DFT results

Crystal; Case; Method; Wiberg bond order (WBO) of the boron–oxygen bond to the leaving group; IAO-derived charge of the boron center [e]; IAO charge on the leaving O [e]; Wiberg bond order of the B–F bond being formed
the first transition state in the aqueous cleavage of the B-O bond of B(OH)F-OSi(OH)3 (a cluster model of borosilicate glass) by HF with HCl; "3 further explicit waters, etchant at 1 mol/L, its parts already together, associative path; at this point: B-F forms and H transfer"; ωB97M-V/SMD//B3LYP-D4; 0.92; 1.02; -0.88; 0.24